Computed values

Formula & Space group & System & Theory & Remark & Result \\
\hline
Sr3Zr2O6 & Cmc21 & - & r2SCAN meta-GGA & - & crystallographic density Dx 5.05 g/cm3; decomposition energy (negative if stable) 102 meV/atom; cohesive energy Ec 6.24 eV atom⁻¹ \\
TaHf2Mg2LiN6 & Fddd & - & r2SCAN meta-GGA & - & formation energy from the elements -1.54 eV atom⁻¹ \\
ZrRu2Si & Fm-3m & - & r2SCAN meta-GGA & - & incompressibility 236 GPa \\
Gd2Hf2O7 & Fd-3m & (211) surface & r2SCAN meta-GGA & a learned potential puts a cut that couldn't be used 0.49 J/m² lower & EA (semi-local DFT) 1.94 eV; VBM depth below vacuum (semi-local functional) 5.90 eV \\
AlCuLiBS4 & Pc & - & r2SCAN meta-GGA & - & crystallographic density Dx 2.93 g/cm3; decomposition energy (negative if stable) 27 meV/atom; cohesive energy Ec 4.32 eV atom⁻¹ \\
TaCuO3 & C2/m & - & HSE06 hybrid DFT & - & atomic volume 14.1 Å3/atom \\
W2Te2SeS & P-1 & - & r2SCAN+rVV10 & - & atomic volume 22.8 Å3/atom \\
In2GeTe & P-4m2 & - & r2SCAN+rVV10 & - & net magnetization 0.00 Bohr magnetons per atom \\
RhSn10Ge4SbO32 & Cm & - & HSE06 hybrid DFT & - & atomic volume 11.2 Å3/atom \\
W8MnCu6PbO32 & P1 & - & r2SCAN+U & - & formation energy from the elements -1.81 eV atom⁻¹ \\
ZrMnGe & Pnma & - & r2SCAN meta-GGA & - & largest local moment 3.46 μ_B; μ0M 0.00 T; absolute value of the spin polarization at EF 0.00 %; E(lowest non-FM order) − E(FM) -47 meV per magnetic atom \\
AlRh3La2 & R-3m & - & r2SCAN meta-GGA & - & crystallographic density Dx 8.86 g/cm3; decomposition energy (negative if stable) 39 meV/atom; cohesive energy Ec 5.52 eV atom⁻¹; total DOS at the Fermi energy 0.37 per eV per atom \\
Mo3CaLi4O12 & I-42d & - & r2SCAN meta-GGA & - & incompressibility 65 GPa \\
Fe9Ga & P4/m & (111) surface & r2SCAN meta-GGA & - & surface energy 2.40 J/m^2 \\
Ag2GaBO4 & I-4 & (210) surface & r2SCAN meta-GGA & - & surface energy 0.95 J/m^2 \\
NZP-type SrTi4P6O24 & - & - & r2SCAN+U & - & atomic volume 13.0 Å3/atom \\
Ga5AgSe8 & P1 & - & HSE06 hybrid DFT & - & calculated Eg 1.70 eV \\
Ga3ZnON3 & P1 & - & G0W0@r2SCAN (with r2SCAN's spin-orbit coupling added) & - & calculated smallest direct gap from G0W0 with spin-orbit coupling 2.92 eV; calculated energy difference between the lowest direct and fundamental quasiparticle gaps (G₀W₀ including spin–orbit coupling) 0.00 eV \\
BeCuAgSiTe4 & I-4 & - & HSE06 hybrid DFT & - & calculated Eg^dir 2.06 eV; calculated SOC-corrected band gap 1.54 eV \\
VNb2Se4 & P21/m & - & r2SCAN meta-GGA & - & atomic volume 21.8 Å3/atom \\
Cd6Ag8Pd3Ba2 & R-3m & - & r2SCAN meta-GGA & - & incompressibility 69 GPa \\
TiSiSb & P4/nmm & - & r2SCAN meta-GGA & - & net magnetization 0.00 Bohr magnetons per atom \\
SrRhZn & P4/nmm & - & r2SCAN+rVV10 & - & incompressibility 51 GPa \\
Co3ReGe5Te3 & Pc & - & r2SCAN meta-GGA & - & crystallographic density Dx 8.31 g/cm3; decomposition energy (negative if stable) 154 meV/atom; cohesive energy Ec 3.96 eV atom⁻¹ \\